Computed values

Formula & Symmetry & System & Method & Result \\
\hline
Rh3YP & I4mm, #107 & (100) surface plane, 7.9 Å film & DFT (PBEsol) & work function φ 4.20 eV \\
MgGeP2 & I-42d & Sn substituting for P, 1 in 16 & DFT (PBEsol) & total magnetic moment per cell 1 Bohr magnetons; largest local spin magnetic moment μ_spin 0.208 Bohr magnetons \\
ZnCrZr2 & P4/mmm, #123 & (110) surface plane, 9.2 Å film & r2SCAN+rVV10 & electronic density of states near the Fermi level (within about 0.2 eV) 0.701 states/eV per atom; spin polarisation near the Fermi level -48.66 %; largest local spin magnetic moment μ_spin 3.359 Bohr magnetons \\
KGeF3 & P21/m, #11 & (100) surface plane, 13.5 Å film & r2SCAN+SOC & electron affinity 1.25 eV \\
CdK2Cs2P2 & R-3m, #166 & neutral antisite cesium on the potassium sublattice, 49-atom cell, from the pure elements & DFT (r2SCAN) & defect formation energy 0.02 eV \\
Ni5Ir4 & I4/mmm, #139 & (110) surface plane, 16.5 Å film & vdW-DF2 & electronic density of states near the Fermi level (within about 0.2 eV) 1.620 states/eV per atom \\
Al8Sc3La & P3m1, #156 & neutral antisite lanthanum on the scandium sublattice (next to 12 Al, 3 La and 1 Sc), 36-atom cell & DFT (LDA) & electronic density of states near the Fermi level (within about 0.4 eV) 0.574 states/eV per atom \\
VScLaAsO8 & I-4m2, #119 & - & DSH & energy at which optical absorption first reaches 10 per micrometre 6.751 eV; R at 589 nm 9.175 %; index of refraction at 589 nm 1.869; 589 nm extinction coefficient 0.000; index of refraction at 193 nm 2.365; 193 nm extinction coefficient 0.015 \\